(100)-oriented tetragonal Ti-Rh-Pt-Au compound TiRhPtAu surface in I-4m2, #119, d_slab = 11.9 Å by hybrid DFT (HSE06) => electronic DOS in a window of about ±0.2 eV centered on the Fermi energy 0.413 states/eV per atom
(110)-oriented tetragonal Mg-Zr-Ti compound Mg2Zr2Ti surface in I4/mmm, #139, d_slab = 4.3 Å by DFT-PBEsol => electronic DOS in a window of about ±0.2 eV centered on the Fermi energy 1.238 states/eV per atom
(11-20)-oriented hexagonal Ni3GeSi surface in P-6m2, #187, d_slab = 11.4 Å by vdW-DF => electronic DOS in a window of about ±0.2 eV centered on the Fermi energy 0.534 states/eV per atom
tetragonal Mg-In-Al compound Mg5In4Al in P4/mmm, #123 by DFT (r2SCAN) => electronic DOS in a window of about ±0.2 eV centered on the Fermi energy 0.342 states/eV per atom
(001)-oriented tetragonal Ti4NbCN4 surface in I4/mmm, #139, d_slab = 10.6 Å by DFT (r2SCAN) => electronic DOS in a window of about ±0.2 eV centered on the Fermi energy 0.423 states/eV per atom
monoclinic platinum niobium telluride PtNb2Te6 in C2/m, #12 by r2SCAN+rVV10 => electronic DOS in a window of about ±0.2 eV centered on the Fermi energy 0.253 states/eV per atom
Heusler Ni2MnSn in Fm-3m, (110) surface, 6.3 Å film by DFT (r2SCAN) => electronic DOS in a window of about ±0.2 eV centered on the Fermi energy 0.460 states/eV per atom, spin polarization around the Fermi energy -22.34 %, max. atomic spin moment m_s 4.037 μB
CrRh8 in I4/mmm, (100) surface, 8.0 Å film by hybrid DFT (HSE06) => electronic DOS in a window of about ±0.2 eV centered on the Fermi energy 0.887 states/eV per atom
(100)-oriented monoclinic Co-Pt-Ni compound Co2Pt2Ni3 surface in C2/m, #12, d_slab = 4.0 Å by DFT-PBEsol => electronic DOS in a window of about ±0.2 eV centered on the Fermi energy 1.358 states/eV per atom, spin polarization around the Fermi energy -70.96 %, max. atomic spin moment m_s 2.002 μB
(110)-oriented tetragonal W-Pt-Cu compound WPt5Cu4 surface in P4/mmm, #123, d_slab = 5.9 Å by hybrid DFT (HSE06) => electronic DOS in a window of about ±0.2 eV centered on the Fermi energy 0.428 states/eV per atom
(100)-oriented tetragonal erbium iron boride ErFe2B2 surface in I4/mmm, #139, d_slab = 3.6 Å by DFT (r2SCAN) (remark: doubtful: the cell isn't fully relaxed) => electronic DOS in a window of about ±0.2 eV centered on the Fermi energy 1.041 states/eV per atom, spin polarization around the Fermi energy -57.76 %, max. atomic spin moment m_s 2.738 μB
(010)-oriented monoclinic YScMn2CSi2 surface in Cm, #8, d_slab = 7.4 Å by DFT-PBEsol => electronic DOS in a window of about ±0.2 eV centered on the Fermi energy 0.651 states/eV per atom, spin polarization around the Fermi energy 10.80 %, max. atomic spin moment m_s 2.035 μB
(100)-oriented monoclinic cobalt nickel indium antimonide CoNiInSb surface in P2_1, #4, d_slab = 4.9 Å by DFT-PBEsol => electronic DOS in a window of about ±0.2 eV centered on the Fermi energy 1.076 states/eV per atom, spin polarization around the Fermi energy -52.65 %, max. atomic spin moment m_s 1.126 μB
TiPd3 in I4/mmm by DFT (LDA) => electronic DOS in a window of about ±0.2 eV centered on the Fermi energy 0.548 states/eV per atom, Fermi velocity averaged over the Fermi surface 3.459 10⁵ m/s
(010)-oriented orthorhombic copper germanium selenide surface in Imm2, #44, d_slab = 17.5 Å by DFT (LDA) => electronic DOS in a window of about ±0.2 eV centered on the Fermi energy 0.127 states/eV per atom
Pd3Ni3Ge2Si in P-62m, (10-10) surface, 21.5 Å film by DFT (r2SCAN) => electronic DOS in a window of about ±0.2 eV centered on the Fermi energy 0.304 states/eV per atom
SrIr2In2 in P4/nmm by HSEsol => electronic DOS in a window of about ±0.2 eV centered on the Fermi energy 0.335 states/eV per atom
hexagonal Mg-Y-Cu-Zn compound Mg3Y3CuZn2 in P-62m, #189 by AM05 => electronic DOS in a window of about ±0.2 eV centered on the Fermi energy 0.893 states/eV per atom
monoclinic Sr-Ir-Sn compound Sr2Ir2Sn in C2/c, #15 by DFT-PBEsol => electronic DOS in a window of about ±0.2 eV centered on the Fermi energy 0.282 states/eV per atom, arithmetic mean of the Voigt and Reuss shear moduli 35.99 GPa, E_Hill 93.71 GPa, Poisson's ratio (Voigt–Reuss–Hill average) 0.302, longitudinal wave velocity of the polycrystalline aggregate 3.684 km s⁻¹, v_t (polycrystal) 1.963 km s⁻¹
Ni3InAl2, (110) film, about 8 Å thick (on the ordered crystal's own axes), with Si for the outermost Al by DFT-PBEsol => electronic DOS in a window of about ±0.2 eV centered on the Fermi energy 0.510 states/eV per atom
Mg-Sc-In compound MgSc3In2, (110) film, ~8 Å thick, outermost In replaced by Ga by DFT (LDA) => electronic DOS in a window of about ±0.2 eV centered on the Fermi energy 1.352 states/eV per atom
rhombohedral La-Ir-Ni compound LaIrNi2 in R3m, #160 by rMS-RPBEl => electronic DOS in a window of about ±0.2 eV centered on the Fermi energy 0.637 states/eV per atom, Fermi velocity averaged over the Fermi surface 3.193 10⁵ m/s
(100)-oriented monoclinic Sc5SbSe5 surface in C2/m, #12, d_slab = 11.5 Å by r2SCAN+SOC => electronic DOS in a window of about ±0.2 eV centered on the Fermi energy 0.505 states/eV per atom
(100)-oriented tetragonal strontium magnesium platinum germanide SrMg2PtGe surface in I4mm, #107, d_slab = 4.4 Å by optB88-vdW (remark: doubtful) => electronic DOS in a window of about ±0.2 eV centered on the Fermi energy 0.480 states/eV per atom
(100)-oriented tetragonal calcium platinum aluminum silicide CaPt2AlSi surface in P4/nmm, #129, d_slab = 16.5 Å by optB86b-vdW => electronic DOS in a window of about ±0.2 eV centered on the Fermi energy 0.519 states/eV per atom
(11-20)-oriented rhombohedral Nb2CSb surface in R-3m, #166, d_slab = 8.2 Å by DFT-PBEsol => electronic DOS in a window of about ±0.2 eV centered on the Fermi energy 0.837 states/eV per atom
monoclinic V-Al compound V5Al2 in C2/m, #12 by DFT (LDA) => electronic DOS in a window of about ±0.2 eV centered on the Fermi energy 1.224 states/eV per atom
(100)-oriented orthorhombic Sc3SeS2 surface in Immm, #71, d_slab = 7.4 Å by DFT (LDA) => electronic DOS in a window of about ±0.2 eV centered on the Fermi energy 0.661 states/eV per atom
Mg6RhAg in I4/mmm, (100) surface, 9.1 Å film by DFT (r2SCAN) => electronic DOS in a window of about ±0.2 eV centered on the Fermi energy 0.440 states/eV per atom
(100)-oriented tetragonal SrIrBN surface in P4/nmm, #129, d_slab = 16.9 Å by r2SCAN+SOC => electronic DOS in a window of about ±0.2 eV centered on the Fermi energy 0.391 states/eV per atom
Pd2Au6Al in C2/m, (110) surface, 11.6 Å film by hybrid DFT (HSE06) => electronic DOS in a window of about ±0.2 eV centered on the Fermi energy 0.278 states/eV per atom
(110)-oriented tetragonal Mg-Zr-Zn compound MgZrZn2 surface in P4/mmm, #123, d_slab = 6.5 Å by DFT-PBEsol => electronic DOS in a window of about ±0.2 eV centered on the Fermi energy 0.771 states/eV per atom